Simulation summary

| compound | case | method | remark | result |
|---|---|---|---|---|
| hydroxylated (-111) surface of monoclinic HfO2 with 2.3 terminal and 2.3 bridging OH groups per nm² | C atom (bonded to 3 F and C) of intact adsorbed CF3COOH, at a coverage of 0.76/nm² | HSE06 ΔSCF on r2SCAN+rVV10 geometries | its lab check passed, but had no case like this; at best metastable, as a reacted form is lower; a bond of the surface opens | C 1s core ionization energy (relative to the vacuum level of the surface with no adsorbate, calibrated using one experimental peak) 297.08 eV |
| amorphous InGaZnO4 bearing 6.9 OH groups per square nanometer | C atom (in C3H9Si; bonded to 3 H and Si; one of 3 alike) of the adsorbed product of the step O-H* + SiMe3(NMe2) → O-SiMe3* + HNMe2, at a coverage of 0.86/nm² | r2SCAN ΔSCF on r2SCAN+rVV10 geometries | its lab check passed, but had no case like this; one small patch, and a learned potential made the glass; the surface is metastable, as it has a lower form; the product may have lower forms | C 1s core ionization energy (relative to the vacuum level of the surface with no adsorbate, calibrated using one experimental peak) 288.81 eV |
| bare Ru(0001) | C atom (bonded to 2 H and 2 C; one of 2 alike) of intact adsorbed BuNH2, coverage 0.99 per nm² | RPBE ΔSCF on r2SCAN+rVV10 geometries | its lab check passed, but had no case like this | C 1s binding energy (referenced to the Fermi level, calibrated to one measured line) 284.80 eV |
| α-cristobalite SiO2(101) with 4.9 single silanols per nm² | C atom (bonded to 2 H, C and In; one of 3 alike) of intact adsorbed InEt3, coverage 0.61 per nm² | HSE06 ΔSCF on r2SCAN+rVV10 geometries | its lab check passed, but had no case like this | C 1s core ionization energy (relative to the vacuum level of the surface with no adsorbate, calibrated using one experimental peak) 288.76 eV |
| hydroxyl-covered (0001) face of alpha-Al2O3 bearing 15.3 bridged OH groups per square nanometre | C atom (bonded to 3 H and Ga) of intact adsorbed GaMe, at a coverage of 0.73/nm² | HSE06 ΔSCF on r2SCAN+rVV10 geometries | its lab check passed, but had no case like this | C 1s core ionization energy (relative to the vacuum level of the surface with no adsorbate, calibrated using one experimental peak) 287.75 eV |
| gaseous bis(acetylacetonato)palladium (Pd(acac)2) | C atom (bonded to 3 H and C; one of 4 alike), isolated molecule | PBEsol ΔSCF on r2SCAN+rVV10 geometries | its lab check passed, but lacked some of these elements | vacuum-referenced C 1s core-level binding energy calibrated against one experimental peak 290.56 eV; ΔEB(C 1s) relative to C bound to 4 H in CH4(g) -0.28 eV |
| clean (110)-oriented GaAs surface | C atom (bonded to 3 H and N; one of 2 alike) of intact adsorbed SiMe3(NMe2), at a coverage of 0.74/nm² | r2SCAN ΔSCF on r2SCAN+rVV10 geometries | its lab check passed, but had no case like this | C 1s core ionization energy (relative to the vacuum level of the surface with no adsorbate, calibrated using one experimental peak) 290.64 eV |
| Si-terminated bare CoSi2(111) surface (outermost trilayer Si-Co-Si) | C atom (in C3H9Si; bonded to 3 H and Si; one of 3 alike) of reacted SiHMe3 (split into C3H9Si (on Co) and H (on Co and Si)), at a coverage of 0.91/nm² | RPBE ΔSCF on r2SCAN+rVV10 geometries | its lab check passed, but had no case like this; other products may be lower | C 1s binding energy (referenced to the Fermi level, calibrated to one measured line) 283.13 eV |
| p(2×2)-O/Ir(111) (0.25 ML, fcc hollow) | C atom (bonded to 2 H, O and C) of intact adsorbed EtOH, at a coverage of 0.98/nm² | r2SCAN ΔSCF on r2SCAN+rVV10 geometries | - | C 1s binding energy (referenced to the Fermi level, calibrated to one measured line) 286.03 eV |
| pristine p(2×2)-reconstructed Si(100) with buckled dimers | C atom (bonded to 3 H and C; one of 2 alike) of intact adsorbed iPrOH, at a coverage of 0.85/nm² | HSE06 ΔSCF on r2SCAN+rVV10 geometries | - | C 1s core ionization energy (relative to the vacuum level of the surface with no adsorbate, calibrated using one experimental peak) 290.53 eV |
| clean (110)-oriented NiAl surface | C atom (bonded to H and 2 C; one of 3 alike) of intact adsorbed pyridine, at a coverage of 1.08/nm² | r2SCAN ΔSCF on r2SCAN+rVV10 geometries | its lab check passed, but had no case like this; a charge-transfer final state, so the main line may lie higher | C 1s binding energy (referenced to the Fermi level, calibrated to one measured line) 285.12 eV |
| gaseous 2,4-dimethyl-1,3-pentadiene (Hdmpd) | C atom (bonded to 2 H and C), isolated molecule | HSE06 ΔSCF on r2SCAN+rVV10 geometries | - | vacuum-referenced C 1s core-level binding energy calibrated against one experimental peak 289.44 eV; ΔEB(C 1s) relative to C bound to 4 H in CH4(g) -1.40 eV |
| Mo(110), with half a layer of O in threefold hollows (2×1) | C atom (bonded to 2 H, O and C) of intact adsorbed BuOH, coverage 0.89 per nm² | r2SCAN ΔSCF on r2SCAN+rVV10 geometries | its lab check passed, but had no case like this | C 1s binding energy (referenced to the Fermi level, calibrated to one measured line) 286.61 eV |
| bare W(110) | C atom (bonded to 3 H and O) of intact adsorbed SiMe3(OMe), coverage 0.88 per nm² | PBEsol ΔSCF on r2SCAN+rVV10 geometries | its lab check passed, but had no case like this | C 1s binding energy (referenced to the Fermi level, calibrated to one measured line) 286.28 eV |
| clean C54-TiSi2(001) | C atom (bonded to 2 O and C, and to Si of the surface) of intact adsorbed CF3COOH, at a coverage of 0.64/nm² | r2SCAN ΔSCF on r2SCAN+rVV10 geometries | its lab check passed, but had no case like this; the thin slab distorts; the surface is metastable, as it has a lower form | C 1s binding energy (referenced to the Fermi level, calibrated to one measured line) 287.72 eV |
| clean (110)-oriented RuAl surface | C atom (bonded to H and 2 C, and to Ru of the surface; one of 4 alike) of intact adsorbed CpH, at a coverage of 1.00/nm² | PBEsol ΔSCF on r2SCAN+rVV10 geometries | its lab check passed, but had no case like this | C 1s binding energy (referenced to the Fermi level, calibrated to one measured line) 283.86 eV |
| clean (0001) surface of β-Si3N4 | C atom (bonded to 3 H and Al, and to Si of the surface) of intact adsorbed AlMe2Cl, at a coverage of 0.67/nm² | PBEsol ΔSCF on r2SCAN+rVV10 geometries | its lab check passed, but had no case like this; the surface is metastable, as it has a lower form; at best metastable, as a reacted form is lower | C 1s core ionization energy (relative to the vacuum level of the surface with no adsorbate, calibrated using one experimental peak) 291.15 eV |
| gaseous tris(dimethylamino)phosphine (P(NMe2)3) | C atom (bonded to 3 H and N; one of 6 alike), gas phase, single molecule | r2SCAN ΔSCF on r2SCAN+rVV10 geometries | - | vacuum-referenced C 1s core-level binding energy calibrated against one experimental peak 291.01 eV; ΔEB(C 1s) relative to C bound to 4 H in CH4(g) 0.17 eV; initial-state contribution to the C 1s core-level shift relative to C bonded to 4 H in gas-phase CH4 1.04 eV; C 1s final-state shift (screening part only) vs. C bonded to 4 H in CH4(g) -0.87 eV |